{"formula": "ordered Ta1.5Nb1.5CP2", "sg": "P-3m1", "xc": "MACE-MPA-0 (machine-learned potential)", "elastic constant C44 [GPa]": 68.37, "Poisson's ratio (Hill average)": 0.326, "longitudinal speed of sound in a polycrystal [km/s]": 5.253, "transverse speed of sound in a polycrystal [km/s]": 2.670, "elastic Debye temperature [K]": 368.2}
{"formula": "Hf3Mo2Ga3", "sg": "P6_3/mcm", "xc": "PET-OMat-S (machine-learned potential)", "elastic constant C44 [GPa]": 70.18, "Poisson's ratio (Hill average)": 0.287, "longitudinal speed of sound in a polycrystal [km/s]": 4.632, "transverse speed of sound in a polycrystal [km/s]": 2.530, "elastic Debye temperature [K]": 322.5}
{"formula": "Hf3Ta3Al2C4", "sg": "P3m1", "xc": "MACE-MPA-0 (machine-learned potential)", "elastic constant C44 [GPa]": 112.4, "Poisson's ratio (Hill average)": 0.241, "longitudinal speed of sound in a polycrystal [km/s]": 5.485, "transverse speed of sound in a polycrystal [km/s]": 3.205, "elastic Debye temperature [K]": 437.2}
{"formula": "MoPb2", "sg": "P6_222", "xc": "DFT-r2SCAN", "elastic constant C44 [GPa]": 47.44, "Poisson's ratio (Hill average)": 0.305, "longitudinal speed of sound in a polycrystal [km/s]": 3.533, "transverse speed of sound in a polycrystal [km/s]": 1.871, "elastic Debye temperature [K]": 222.0}
{"formula": "Sr3GeTe", "sg": "P3m1", "xc": "MACE-MPA-0 (machine-learned potential)", "elastic constant C44 [GPa]": 16.23, "Poisson's ratio (Hill average)": 0.318, "longitudinal speed of sound in a polycrystal [km/s]": 3.234, "transverse speed of sound in a polycrystal [km/s]": 1.670, "elastic Debye temperature [K]": 166.5}
{"formula": "YAl3O6", "sg": "R3", "xc": "PET-OMat-S (machine-learned potential)", "elastic constant C44 [GPa]": 88.66}
{"formula": "Ni3Cu3Sb2", "sg": "P-4m2", "xc": "MACE-MPA-0 (machine-learned potential)", "elastic constant C44 [GPa]": 46.33}
{"formula": "SnSi3", "sg": "P3m1", "case": "on the lattice of GeSi3", "xc": "PET-MAD-S 1.6 (machine-learned potential)", "elastic constant C44 [GPa]": 28.45, "Poisson's ratio (Hill average)": 0.355, "longitudinal speed of sound in a polycrystal [km/s]": 6.496, "transverse speed of sound in a polycrystal [km/s]": 3.078, "elastic Debye temperature [K]": 375.0}